Relaxed structures from a DFT study of the reaction SiH2(g) → SiH2* (addition to dangling bonds; the Si atom bridges the two sites) at two neighbouring top atoms (bare C and bare C) on otherwise H-covered diamond(111)

They can include metastable forms and reference structures, such as a clean host or a free molecule. Learned potentials proposed many of the starting structures, and made any amorphous part.

A slab (C96H32Si), relaxed in r2SCAN+rVV10 with the first 48 atoms held:
129
Lattice="10.0618 0 0 -5.0309 8.7138 0 0 0 22.5" pbc="T T F"
H 1.258 0.726 6
H 3.773 0.726 6
H 6.289 0.726 6
H 8.804 0.726 6
H 0 2.905 6
H 2.515 2.905 6
H 5.031 2.905 6
H 7.546 2.905 6
H -1.258 5.083 6
H 1.258 5.083 6
H 3.773 5.083 6
H 6.289 5.083 6
H -2.515 7.261 6
H 0 7.261 6
H 2.515 7.261 6
H 5.031 7.261 6
C 1.258 0.726 7.08
C 3.773 0.726 7.08
C 6.289 0.726 7.08
C 8.804 0.726 7.08
C 0 2.905 7.08
C 2.515 2.905 7.08
C 5.031 2.905 7.08
C 7.546 2.905 7.08
C -1.258 5.083 7.08
C 1.258 5.083 7.08
C 3.773 5.083 7.08
C 6.289 5.083 7.08
C -2.515 7.261 7.08
C 0 7.261 7.08
C 2.515 7.261 7.08
C 5.031 7.261 7.08
C 0 0 7.593
C 2.515 0 7.593
C 5.031 0 7.593
C 7.546 0 7.593
C -1.258 2.179 7.593
C 1.258 2.179 7.593
C 3.773 2.179 7.593
C 6.289 2.179 7.593
C -2.515 4.357 7.593
C 0 4.357 7.593
C 2.515 4.357 7.593
C 5.031 4.357 7.593
C -3.773 6.535 7.593
C -1.258 6.535 7.593
C 1.258 6.535 7.593
C 3.773 6.535 7.593
C 0.001 0.001 9.137
C 5.031 0 9.133
C 7.546 0 9.133
C -1.257 2.179 9.135
C 1.258 2.177 9.136
C 3.773 2.178 9.134
C 6.289 2.179 9.132
C -2.516 4.357 9.133
C -0.002 4.358 9.133
C 2.515 4.357 9.135
C 5.032 4.358 9.134
C -3.774 6.537 9.137
C -1.258 6.535 9.133
C 1.258 6.535 9.134
C 3.773 6.535 9.134
C -2.516 8.712 9.134
C 2.515 1.447 9.641
C 5.032 1.453 9.644
C 7.546 1.453 9.644
C -1.259 3.632 9.645
C 1.255 3.631 9.641
C 3.775 3.632 9.641
C 6.288 3.631 9.646
C -2.516 5.809 9.645
C 0 5.809 9.647
C 2.515 5.809 9.648
C 5.03 5.81 9.648
C -1.257 7.987 9.645
C 1.258 7.988 9.646
C 3.773 7.987 9.647
C 0.003 1.451 9.654
C -3.773 7.992 9.654
C -0.003 1.455 11.21
C 2.519 1.455 11.207
C 5.034 1.453 11.188
C 7.544 1.453 11.187
C -1.26 3.634 11.189
C 1.259 3.63 11.208
C 3.769 3.63 11.209
C 6.287 3.631 11.194
C -2.516 5.808 11.191
C 0.001 5.808 11.194
C 2.515 5.81 11.196
C 5.03 5.808 11.195
C -3.772 7.991 11.21
C -1.256 7.987 11.19
C 1.258 7.988 11.192
C 3.772 7.988 11.192
C 2.514 2.905 11.584
C 1.26 0.734 11.736
C 3.785 0.726 11.678
C 6.289 0.727 11.677
C 8.795 0.726 11.679
C -0.008 2.911 11.683
C 5.032 2.901 11.686
C 7.545 2.905 11.678
C -1.259 5.084 11.679
C 1.259 5.086 11.688
C 3.771 5.086 11.688
C 6.288 5.083 11.681
C -2.512 7.257 11.678
C 0.001 7.261 11.68
C 2.515 7.262 11.681
C 5.029 7.26 11.683
H 3.815 0.72 12.779
H 6.29 0.73 12.781
H 8.768 0.723 12.778
H -0.02 2.93 12.786
H 5.036 2.895 12.788
H 7.548 2.902 12.782
H -1.26 5.082 12.783
H 1.259 5.089 12.79
H 3.771 5.09 12.791
H 6.29 5.084 12.785
H -2.505 7.252 12.784
H -0.001 7.263 12.784
H 2.515 7.264 12.785
H 5.023 7.252 12.789
Si 1.373 0.829 13.67
H 2.385 1.822 14.123
H 0.084 1.111 14.361

A slab (C96H32Si), relaxed in r2SCAN+rVV10 with the first 48 atoms held:
129
Lattice="10.0618 0 0 -5.0309 8.7138 0 0 0 22.5" pbc="T T F"
H 1.258 0.726 6
H 3.773 0.726 6
H 6.289 0.726 6
H 8.804 0.726 6
H 0 2.905 6
H 2.515 2.905 6
H 5.031 2.905 6
H 7.546 2.905 6
H -1.258 5.083 6
H 1.258 5.083 6
H 3.773 5.083 6
H 6.289 5.083 6
H -2.515 7.261 6
H 0 7.261 6
H 2.515 7.261 6
H 5.031 7.261 6
C 1.258 0.726 7.08
C 3.773 0.726 7.08
C 6.289 0.726 7.08
C 8.804 0.726 7.08
C 0 2.905 7.08
C 2.515 2.905 7.08
C 5.031 2.905 7.08
C 7.546 2.905 7.08
C -1.258 5.083 7.08
C 1.258 5.083 7.08
C 3.773 5.083 7.08
C 6.289 5.083 7.08
C -2.515 7.261 7.08
C 0 7.261 7.08
C 2.515 7.261 7.08
C 5.031 7.261 7.08
C 0 0 7.593
C 2.515 0 7.593
C 5.031 0 7.593
C 7.546 0 7.593
C -1.258 2.179 7.593
C 1.258 2.179 7.593
C 3.773 2.179 7.593
C 6.289 2.179 7.593
C -2.515 4.357 7.593
C 0 4.357 7.593
C 2.515 4.357 7.593
C 5.031 4.357 7.593
C -3.773 6.535 7.593
C -1.258 6.535 7.593
C 1.258 6.535 7.593
C 3.773 6.535 7.593
C 0.001 0 9.137
C 5.031 0 9.133
C 7.546 0 9.133
C -1.257 2.178 9.135
C 1.258 2.178 9.136
C 3.773 2.178 9.135
C 6.288 2.179 9.132
C -2.516 4.357 9.132
C -0.002 4.358 9.132
C 2.515 4.357 9.134
C 5.032 4.358 9.132
C -3.773 6.537 9.137
C -1.258 6.535 9.133
C 1.258 6.535 9.134
C 3.773 6.535 9.134
C -2.516 8.712 9.136
C 2.514 1.448 9.644
C 5.032 1.452 9.645
C 7.546 1.453 9.644
C -1.259 3.631 9.644
C 1.255 3.632 9.64
C 3.776 3.633 9.64
C 6.288 3.63 9.646
C -2.516 5.808 9.644
C 0 5.809 9.646
C 2.515 5.81 9.648
C 5.031 5.81 9.647
C -1.257 7.987 9.646
C 1.258 7.987 9.646
C 3.773 7.987 9.646
C 0.002 1.451 9.652
C -3.773 7.992 9.656
C -0.002 1.453 11.205
C 2.518 1.456 11.215
C 5.033 1.452 11.192
C 7.544 1.453 11.189
C -1.26 3.632 11.188
C 1.26 3.63 11.207
C 3.771 3.63 11.205
C 6.287 3.63 11.193
C -2.515 5.806 11.187
C 0 5.808 11.194
C 2.515 5.809 11.196
C 5.03 5.807 11.194
C -3.772 7.988 11.215
C -1.257 7.987 11.191
C 1.258 7.987 11.193
C 3.772 7.987 11.193
C 2.518 2.908 11.582
C 1.257 0.73 11.739
C 3.782 0.726 11.682
C 6.289 0.726 11.679
C 8.797 0.727 11.677
C -0.007 2.908 11.682
C 5.032 2.902 11.685
C 7.545 2.905 11.678
C -1.259 5.082 11.677
C 1.259 5.086 11.687
C 3.771 5.085 11.686
C 6.289 5.082 11.679
C -2.51 7.253 11.68
C 0.001 7.261 11.68
C 2.515 7.262 11.681
C 5.028 7.257 11.684
H 3.801 0.722 12.786
H 6.29 0.728 12.783
H 8.789 0.726 12.782
H -0.029 2.924 12.784
H 5.034 2.898 12.788
H 7.548 2.904 12.782
H -1.262 5.081 12.781
H 1.259 5.09 12.79
H 3.772 5.088 12.789
H 6.292 5.085 12.783
H -2.492 7.228 12.777
H 5.013 7.245 12.789
H -0.001 7.262 12.784
H 2.515 7.263 12.785
Si 1.248 0.835 13.681
H 1.828 2.121 14.156
H -3.07 8.447 14.384
